Simulation summary

According to r²SCAN+rVV10, a gain peak (mostly the antisymmetric stretch of H bonded to B and Si) in the infrared difference spectrum (after less before, reacting groups only, field normal to the surface, 20 cm-1 line width) of the step B2H6(g) → BH3* + BH3(g) (at the two atoms of one dimer (bare Si and bare Ge)) on otherwise H-terminated Si(001)-2×1 (A_cell = 2.4 nm²) (remark: the product may have lower forms) has a harmonic wavenumber of 1332 cm-1. At the rev-vdW-DF2 level, the band of the Si-O stretch of OH bonded to Si (mixed with the motion of the slab's own bonds; bend of OH bonded to Si; 3 modes per cell) at the reacting site after the step Hf-O-H* + HfCl4 → Hf-O-HfCl3* + HCl (earlier: HfCl4 binds at O-H and loses Cl as HCl, then H2O replaces the grafted group's Cl with OH, releasing HCl (three times)) on α-cristobalite SiO2(101) slab bearing 4.9 single silanols (≡Si-OH) per square nanometer of surface (A_cell = 1.6 nm²) (remark: such values missed their lab check in r2SCAN+rVV10; the product may have lower forms) shows a harmonic wavenumber (intensity-weighted mean) of 944 cm-1.